Computed values

crystal & theory & remark & common logarithm of the high-pressure limiting rate coefficient in cm³ molecule⁻¹ s⁻¹ at 100 °C & common logarithm of the high-pressure limiting rate coefficient in cm³ molecule⁻¹ s⁻¹ at 200 °C & common logarithm of the high-pressure limiting rate coefficient in cm³ molecule⁻¹ s⁻¹ at 300 °C & common logarithm of the high-pressure limiting rate coefficient in cm³ molecule⁻¹ s⁻¹ at 400 °C \\
\hline
addition reaction VOCl3 + BCl3 → V(BCl2O)Cl4 in the gas phase & transition-state theory with Eckart tunneling on CCSD(T)//ωB97X-D3(BJ) & not checked against measurements; may be far slower at low pressure; its basis overbinds saddles with such heavy atoms, so the barrier is probably too low & -24.6 & -22.7 & -21.4 & -20.5 \\